| Crystal | Symmetry | Case | Method | Remark | Result |
|---|---|---|---|---|---|
| Al2B5InN8 | I-4m2, No. 119 | neutral In antisite on the Al site (In_Al), 32 atoms per supercell, pure elements as reference | DFT (r2SCAN) | doubtful | formation enthalpy 5.2 eV |
| LiNaNb2O6 | R3, No. 146 | - | DFT-PBE | - | Debye temperature from elastic constants 416.6 K |
| KNaTe | Pnma, No. 62 | (001) facet, t_film = 9.4 Å | PBE0@PBE | - | computed minimum direct band gap 3.173 eV |
| CGeSiSn | P3m1, No. 156 | - | DFT-PBE | - | a-axis lattice constant 3.751 angstrom; unit-cell parameter c 6.241 angstrom; density ρ 5.053 g/cm^3; average distance from each atom to its closest neighbor 2.118 angstrom; minimum distance between any two atoms 1.915 angstrom |
| SnCSi22 | P1 | - | DFT-PBE | doubtful: it includes the strain energy of another functional's geometry | E_f 0.1 eV per atom |
| arsenic(III) selenide (As2Se3) | C2/m, No. 12 | nanosheet, 1L | revPBE+D3(BJ) | - | VBM depth below vacuum 5.0 eV |
| CdS2Zn | P3m1, No. 156 | substitutional N impurity at the S site (N_S) (next to 3 Cd and 1 Zn), 25% N substitution | PBE+D3(BJ) | doubtful: the moment doesn't fit the electron count, so bands are partly filled on this k-mesh | net spin magnetic moment per cell 0.708 μB; maximum local spin moment 0.684 μB |
| InGa2As3 | Imm2 | (100) surface, 8.2 Å film | r2SCAN+D3(BJ)-ATM | - | electron affinity (EA) 3.8 eV |
| HfIr2NbO8 | C2/m, No. 12 | - | LAK | - | electronic DOS in a window of about ±0.4 eV centered on the Fermi energy 0.271 states/eV per atom |
| CaNiP2Zn | I-4m2, No. 119 | (100) facet, t_film = 3.9 Å | PET-OMat-S (machine-learned potential) | - | surface energy σ 0.7 J/m^2 |
| aluminum antimonide (AlSb) | P3m1, No. 156 | substitutional Ge impurity at the Al site (Ge_Al), 1 in every 18 substituted | DFT-PBE | doubtful | substitutional energy 1.0 eV |
| CsLuS2 | R-3m, No. 166 | - | HSE06@PBE | - | computed minimum direct band gap 3.839 eV |